| Compound | Symmetry | Case | Method | Remark | Result | lab value |
|---|---|---|---|---|---|---|
| tetragonal Al₁₀CuPt₄ | I4/mmm | uniaxial strain ∥ [110]: +2.4% | DFT (PBE) | - | electronic density of states near the Fermi level (within about 0.4 eV) 0.370 states/eV per atom; elastic strain energy 2.625 meV per atom; applied uniaxial stress (σ > 0 for tension) 2.002 GPa | - |
| trigonal V₂NbTa₃N₆ | P321 | - | DFT (r2SCAN) | doubtful | electronic density of states near the Fermi level (within about 0.4 eV) 0.190 states/eV per atom | - |
| rhombohedral Mn₄MgS₆ | R3̄ | -3.6% (0001) biaxial strain | DFT (PBEsol) | - | electronic density of states near the Fermi level (within about 0.4 eV) 0.593 states/eV per atom; spin polarization near E_F 0.31 %; max. atomic spin moment m_s 2.683 Bohr magnetons; elastic strain energy 14.74 meV per atom; mean in-plane stress (negative in compression) -4.423 GPa | - |
| L11 CoPt | R-3m | spins alternating (11-20) planes | DFT (PBEsol) | - | electronic density of states near the Fermi level (within about 0.4 eV) 1.895 states/eV per atom; max. atomic spin moment m_s 1.463 Bohr magnetons; relative energy (reference: run with ferromagnetic initial moments) 266.9 meV per Co atom | CoPt (CuAuI type, P4/mmm): ordered moment 1.6 μB (for Co, ordered) |
| orthorhombic Co₃RuSi₈ | Cmmm | - | DFT (LDA) | - | electronic density of states near the Fermi level (within about 0.4 eV) 0.400 states/eV per atom | - |
| trigonal Sn₂Hf₃Se₆Te₄ | P3m1 | - | vdW-DF | - | electronic density of states near the Fermi level (within about 0.4 eV) 0.281 states/eV per atom | - |
| cubic AlTi₂O₄ | Fd3̄m | - | GFN1-xTB (tight binding) | - | electronic density of states near the Fermi level (within about 0.4 eV) 1.224 states/eV per atom | - |
| VAsBr | Cmmm | at 1 GPa | DFT (r2SCAN) | - | electronic density of states near the Fermi level (within about 0.4 eV) 0.478 states/eV per atom; spin polarization near E_F 10.26 %; max. atomic spin moment m_s 1.928 Bohr magnetons | - |